pseudomorphic molybdenum on iridium (110); r²SCAN+rVV10 (remark: this method missed its lab check on wetting); energy per atom to add monolayer 1 from the unstrained bulk metal (negative if it wets): -0.45 eV; energy per atom to add monolayer 2 from the unstrained bulk metal: 0.44 eV; energy per atom to add monolayer 3 from the unstrained bulk metal: 0.25 eV; change in surface energy from the first monolayer, against the bulk metal: -0.70 J/m²; binding energy per atom of the first monolayer against free atoms (positive if bound): 6.44 eV; energy per atom to bury the first monolayer under the substrate's top layer: -0.41 eV
pseudomorphic Ir on Ag(110); rev-vdW-DF2 (remark: the same calculation in r2SCAN+rVV10 missed its lab check on wetting); energy per atom to add monolayer 1 from the unstrained bulk metal (negative if it wets): 2.34 eV; energy per atom to add monolayer 2 from the unstrained bulk metal: -0.47 eV; change in surface energy from the first monolayer, against the bulk metal: 3.15 J/m²; binding energy per atom of the first monolayer against free atoms (positive if bound): 5.37 eV; energy per atom to bury the first monolayer under the substrate's top layer: -0.75 eV
pseudomorphic tungsten on zirconium (0001); rev-vdW-DF2 (remark: the same calculation in r2SCAN+rVV10 missed its lab check on wetting); energy per atom to add monolayer 1 from the unstrained bulk metal (negative if it wets): 1.62 eV; energy per atom to add monolayer 2 from the unstrained bulk metal: 0.22 eV; energy per atom to add monolayer 3 from the unstrained bulk metal: 1.00 eV; change in surface energy from the first monolayer, against the bulk metal: 2.91 J/m²; binding energy per atom of the first monolayer against free atoms (positive if bound): 7.11 eV; energy per atom to bury the first monolayer under the substrate's top layer: -0.98 eV
pseudomorphic Re on Zr(0001); RPBE (remark: the same calculation in r2SCAN+rVV10 missed its lab check on wetting; the slab's magnetism may be an artefact); energy per atom to add monolayer 1 from the unstrained bulk metal (negative if it wets): 1.24 eV; energy per atom to add monolayer 2 from the unstrained bulk metal: 0.71 eV; energy per atom to add monolayer 3 from the unstrained bulk metal: 0.90 eV; change in surface energy from the first monolayer, against the bulk metal: 2.16 J/m²; binding energy per atom of the first monolayer against free atoms (positive if bound): 5.80 eV; energy per atom to bury the first monolayer under the substrate's top layer: -0.89 eV
epitaxial Ag film lattice-matched in plane to the bare TiC(100) substrate; r²SCAN+rVV10 (remark: this method missed its lab check on wetting); energy per atom to add monolayer 1 from the unstrained bulk metal (negative if it wets): 0.57 eV; energy per atom to add monolayer 2 from the unstrained bulk metal: -0.41 eV; energy per atom to add monolayer 3 from the unstrained bulk metal: 0.10 eV; change in surface energy from the first monolayer, against the bulk metal: 0.98 J/m²; binding energy per atom of the first monolayer against free atoms (positive if bound): 2.60 eV
pseudomorphic Hf on bare TiN(111), ending in Ti; rev-vdW-DF2 (remark: the same calculation in r2SCAN+rVV10 missed its lab check on wetting; the slab's magnetism may be an artefact); energy per atom to add monolayer 1 from the unstrained bulk metal (negative if it wets): -0.09 eV; energy per atom to add monolayer 2 from the unstrained bulk metal: 0.13 eV; energy per atom to add monolayer 3 from the unstrained bulk metal: 0.13 eV; change in surface energy from the first monolayer, against the bulk metal: -0.18 J/m²; binding energy per atom of the first monolayer against free atoms (positive if bound): 6.57 eV
pseudomorphic ruthenium on rhodium (100); r²SCAN+rVV10 (remark: this method missed its lab check on wetting); energy per atom to add monolayer 1 from the unstrained bulk metal (negative if it wets): 0.48 eV; energy per atom to add monolayer 2 from the unstrained bulk metal: -0.01 eV; energy per atom to add monolayer 3 from the unstrained bulk metal: 0.17 eV; change in surface energy from the first monolayer, against the bulk metal: 1.06 J/m²; binding energy per atom of the first monolayer against free atoms (positive if bound): 6.19 eV; energy per atom to bury the first monolayer under the substrate's top layer: -0.51 eV
pseudomorphic rhodium on nickel (100); rev-vdW-DF2 (remark: the same calculation in r2SCAN+rVV10 missed its lab check on wetting); energy per atom to add monolayer 1 from the unstrained bulk metal (negative if it wets): 0.26 eV; energy per atom to add monolayer 2 from the unstrained bulk metal: 0.42 eV; energy per atom to add monolayer 3 from the unstrained bulk metal: 0.30 eV; change in surface energy from the first monolayer, against the bulk metal: 0.69 J/m²; binding energy per atom of the first monolayer against free atoms (positive if bound): 5.85 eV
pseudomorphic cobalt on ruthenium (0001); r²SCAN+rVV10 (remark: this method missed its lab check on wetting; the reference is hcp Co, though this method puts fcc lower); energy per atom to add monolayer 1 from the unstrained bulk metal (negative if it wets): 0.04 eV; energy per atom to add monolayer 2 from the unstrained bulk metal: 0.11 eV; energy per atom to add monolayer 3 from the unstrained bulk metal: 0.18 eV; change in surface energy from the first monolayer, against the bulk metal: 0.10 J/m²
pseudomorphic Ti on clean Ta-terminated θ-TaN(0001); r²SCAN+rVV10 (remark: this method missed its lab check on wetting; the slab's magnetism may be an artefact); energy per atom to add monolayer 1 from the unstrained bulk metal (negative if it wets): -0.47 eV; energy per atom to add monolayer 2 from the unstrained bulk metal: 0.03 eV; energy per atom to add monolayer 3 from the unstrained bulk metal: 0.03 eV; change in surface energy from the first monolayer, against the bulk metal: -1.02 J/m²; binding energy per atom of the first monolayer against free atoms (positive if bound): 5.35 eV
pseudomorphic silver on rhodium (110); RPBE (remark: the same calculation in r2SCAN+rVV10 missed its lab check on wetting); energy per atom to add monolayer 1 from the unstrained bulk metal (negative if it wets): -0.43 eV; energy per atom to add monolayer 2 from the unstrained bulk metal: 0.02 eV; energy per atom to add monolayer 3 from the unstrained bulk metal: 0.07 eV; change in surface energy from the first monolayer, against the bulk metal: -0.65 J/m²; binding energy per atom of the first monolayer against free atoms (positive if bound): 2.44 eV; energy per atom to bury the first monolayer under the substrate's top layer: 1.27 eV
pseudomorphic gold on niobium (110); rev-vdW-DF2 (remark: the same calculation in r2SCAN+rVV10 missed its lab check on wetting); energy per atom to add monolayer 1 from the unstrained bulk metal (negative if it wets): -0.76 eV; energy per atom to add monolayer 2 from the unstrained bulk metal: -0.11 eV; energy per atom to add monolayer 3 from the unstrained bulk metal: 0.06 eV; change in surface energy from the first monolayer, against the bulk metal: -1.59 J/m²; binding energy per atom of the first monolayer against free atoms (positive if bound): 4.13 eV; energy per atom to bury the first monolayer under the substrate's top layer: 0.91 eV
pseudomorphic Zn on Mo(110); RPBE (remark: the same calculation in r2SCAN+rVV10 missed its lab check on wetting); energy per atom to add monolayer 1 from the unstrained bulk metal (negative if it wets): -0.68 eV; energy per atom to add monolayer 2 from the unstrained bulk metal: -0.03 eV; energy per atom to add monolayer 3 from the unstrained bulk metal: 0.02 eV; change in surface energy from the first monolayer, against the bulk metal: -1.54 J/m²; binding energy per atom of the first monolayer against free atoms (positive if bound): 1.43 eV; energy per atom to bury the first monolayer under the substrate's top layer: 1.28 eV
pseudomorphic silver on magnesium (0001); rev-vdW-DF2 (remark: the same calculation in r2SCAN+rVV10 missed its lab check on wetting); energy per atom to add monolayer 1 from the unstrained bulk metal (negative if it wets): 0.09 eV; energy per atom to add monolayer 2 from the unstrained bulk metal: 0.13 eV; energy per atom to add monolayer 3 from the unstrained bulk metal: 0.10 eV; change in surface energy from the first monolayer, against the bulk metal: 0.17 J/m²; binding energy per atom of the first monolayer against free atoms (positive if bound): 2.68 eV; energy per atom to bury the first monolayer under the substrate's top layer: -0.30 eV
pseudomorphic molybdenum on tantalum (100); PBEsol (remark: the same calculation in r2SCAN+rVV10 missed its lab check on wetting); energy per atom to add monolayer 1 from the unstrained bulk metal (negative if it wets): 0.21 eV; energy per atom to add monolayer 2 from the unstrained bulk metal: 0.09 eV; energy per atom to add monolayer 3 from the unstrained bulk metal: 0.19 eV; change in surface energy from the first monolayer, against the bulk metal: 0.32 J/m²; binding energy per atom of the first monolayer against free atoms (positive if bound): 6.90 eV; energy per atom to bury the first monolayer under the substrate's top layer: -0.48 eV
pseudomorphic silver on tantalum (110); RPBE (remark: the same calculation in r2SCAN+rVV10 missed its lab check on wetting); energy per atom to add monolayer 1 from the unstrained bulk metal (negative if it wets): -0.46 eV; energy per atom to add monolayer 2 from the unstrained bulk metal: -0.11 eV; energy per atom to add monolayer 3 from the unstrained bulk metal: 0.05 eV; change in surface energy from the first monolayer, against the bulk metal: -0.93 J/m²; binding energy per atom of the first monolayer against free atoms (positive if bound): 2.47 eV; energy per atom to bury the first monolayer under the substrate's top layer: 1.40 eV
coherently strained Rh film on bare cubic TaN(100); PBEsol (remark: the same calculation in r2SCAN+rVV10 missed its lab check on wetting; depends on the slab's thickness, as the crystal is unstable; includes a change of the substrate itself; a soft, vacancy-free slab, unlike the real crystal; the slab's layers can slide, which moves energies by 0.2 eV); energy per atom to add monolayer 1 from the unstrained bulk metal (negative if it wets): 0.56 eV; change in surface energy from the first monolayer, against the bulk metal: 0.94 J/m²; binding energy per atom of the first monolayer against free atoms (positive if bound): 6.11 eV
epitaxial Mo film lattice-matched in plane to the bare TiC(100) substrate; PBEsol (remark: the same calculation in r2SCAN+rVV10 missed its lab check on wetting); energy per atom to add monolayer 1 from the unstrained bulk metal (negative if it wets): 1.26 eV; energy per atom to add monolayer 2 from the unstrained bulk metal: -0.19 eV; energy per atom to add monolayer 3 from the unstrained bulk metal: 0.30 eV; change in surface energy from the first monolayer, against the bulk metal: 2.16 J/m²; binding energy per atom of the first monolayer against free atoms (positive if bound): 5.86 eV
pseudomorphic osmium on palladium (110); rev-vdW-DF2 (remark: the same calculation in r2SCAN+rVV10 missed its lab check on wetting); energy per atom to add monolayer 1 from the unstrained bulk metal (negative if it wets): 1.70 eV; energy per atom to add monolayer 2 from the unstrained bulk metal: -0.22 eV; energy per atom to add monolayer 3 from the unstrained bulk metal: 0.32 eV; change in surface energy from the first monolayer, against the bulk metal: 2.51 J/m²; binding energy per atom of the first monolayer against free atoms (positive if bound): 7.01 eV; energy per atom to bury the first monolayer under the substrate's top layer: -0.85 eV
pseudomorphic vanadium on molybdenum (110); RPBE (remark: the same calculation in r2SCAN+rVV10 missed its lab check on wetting); energy per atom to add monolayer 1 from the unstrained bulk metal (negative if it wets): -0.18 eV; energy per atom to add monolayer 2 from the unstrained bulk metal: -0.09 eV; energy per atom to add monolayer 3 from the unstrained bulk metal: -0.03 eV; change in surface energy from the first monolayer, against the bulk metal: -0.40 J/m²; binding energy per atom of the first monolayer against free atoms (positive if bound): 5.01 eV; energy per atom to bury the first monolayer under the substrate's top layer: -0.16 eV
pseudomorphic iron on copper (110); PBEsol (remark: the same calculation in r2SCAN+rVV10 missed its lab check on wetting); energy per atom to add monolayer 1 from the unstrained bulk metal (negative if it wets): 0.89 eV; energy per atom to add monolayer 2 from the unstrained bulk metal: 0.02 eV; energy per atom to add monolayer 3 from the unstrained bulk metal: 0.15 eV; change in surface energy from the first monolayer, against the bulk metal: 1.58 J/m²; binding energy per atom of the first monolayer against free atoms (positive if bound): 4.77 eV; energy per atom to bury the first monolayer under the substrate's top layer: -0.32 eV
pseudomorphic W on clean Ta-terminated θ-TaN(0001); RPBE (remark: the same calculation in r2SCAN+rVV10 missed its lab check on wetting); energy per atom to add monolayer 1 from the unstrained bulk metal (negative if it wets): 0.33 eV; energy per atom to add monolayer 2 from the unstrained bulk metal: 0.24 eV; energy per atom to add monolayer 3 from the unstrained bulk metal: 0.32 eV; change in surface energy from the first monolayer, against the bulk metal: 0.70 J/m²; binding energy per atom of the first monolayer against free atoms (positive if bound): 7.33 eV
pseudomorphic Re on Mo(110); PBEsol (remark: the same calculation in r2SCAN+rVV10 missed its lab check on wetting); energy per atom to add monolayer 1 from the unstrained bulk metal (negative if it wets): 0.22 eV; energy per atom to add monolayer 2 from the unstrained bulk metal: 0.21 eV; energy per atom to add monolayer 3 from the unstrained bulk metal: 0.22 eV; change in surface energy from the first monolayer, against the bulk metal: 0.51 J/m²; binding energy per atom of the first monolayer against free atoms (positive if bound): 8.57 eV; energy per atom to bury the first monolayer under the substrate's top layer: 0.08 eV
pseudomorphic platinum on tungsten (100); rev-vdW-DF2 (remark: the same calculation in r2SCAN+rVV10 missed its lab check on wetting); energy per atom to add monolayer 1 from the unstrained bulk metal (negative if it wets): -1.31 eV; energy per atom to add monolayer 2 from the unstrained bulk metal: -0.11 eV; energy per atom to add monolayer 3 from the unstrained bulk metal: 0.35 eV; change in surface energy from the first monolayer, against the bulk metal: -2.08 J/m²; energy per atom to bury the first monolayer under the substrate's top layer: 1.93 eV